First-principles data

compound & symmetry & case & theory & remark & result \\
\hline
YScCu2O4(11-20) surface & P-3m1 & d_slab = 6.7 Å & r²SCAN+rVV10 & - & surface energy 1.15 J/m² \\
SrCaAuAg(110) surface & F-43m & d_slab = 5.2 Å & PBEsol & - & surface energy 0.52 J/m² \\
Sr2InGa3S8 & P222 & - & HSE06 & - & onset of strong absorption (10 per μm) 4.523 eV; reflectance at 589 nm 15.19 %; refractive index at 589 nm 2.277; extinction coefficient at 589 nm 0.000; refractive index at 193 nm 2.771; extinction coefficient at 193 nm 1.299 \\
Al6P2As3Sb & P3m1 & Sn substituting for As (site 3 of 3), 1 in 9 & SOGGA & - & computed widest gap near the Fermi level 0.403 eV; computed gap between filled and empty levels 0.000 eV \\
Cu5Zn2Al & - & (100) thin film, ~7 Å thick ({110} of the parent tetragonal lattice) & PBEsol & - & lattice constant a 3.717 Å; lattice constant b 14.05 Å; mean distance to the nearest neighbour 2.498 Å; height between the outermost atoms 5.735 Å \\
ordered Sn0.5Si0.125Ge0.375 & Pm & neutral missing Ge atom (next to 1 Si and 3 Sn), 32-atom cell, μi = μi(pure element) & SevenNet-0+D3(BJ) (machine-learned potential) & doubtful: a label or description may not fit the structure that was computed & formation energy 0.02 eV \\
Ca2Pd2Ga(100) surface & C2/c & d_slab = 4.8 Å & rev-vdW-DF2 & - & work function 3.12 eV \\
Nb2PtSi2 & C2/m & Pt-site Co, 1-in-6 replacement & SevenNet-0 (machine-learned potential) & - & substitution energy 0.04 eV \\
Cr3Si-type Nb3Si & - & Nb-site Sb, 1-in-24 replacement & PET-OMAD-S (machine-learned potential) & - & substitution energy 0.76 eV \\
Cd2Zn3S4Se & Imm2 & - & HSE06 & - & volume 22.7 Å³ per atom \\
ordered Ge0.5Si0.5O2(001) surface & P-42_1m & d_slab = 11.2 Å & revTPSS & - & electron affinity 5.07 eV \\
Ta3Pt4(110) surface & I4/mmm & d_slab = 4.7 Å & r²SCAN+SOC & doubtful & density of states within about 0.2 eV of the Fermi level 0.600 states/eV per atom \\
Ni3ZnSi2 & P6/mmm & neutral missing Zn atom, supercell of 36 atoms & AM05 & - & density of states within about 0.4 eV of the Fermi level 0.461 states/eV per atom \\
RuAgO3 & Pmmm & neutral missing Ag atom, supercell of 30 atoms & r2SCAN & - & mean outward shift of the defect site's first shell of neighbours 0.255 Å; largest shift of a host atom 0.277 Å \\
Fe2CoPt2Ni3 & P4mm & neutral Ni-on-Pt antisite defect, 32-atom cell, μi = μi(pure element) & r²SCAN+rVV10 & doubtful: it includes the strain energy of another functional's geometry & formation energy 0.23 eV \\
MnCo3B2 & Fmm2 & (110) surface, 5.4 Å film & PBEsol & - & surface energy 3.05 J/m² \\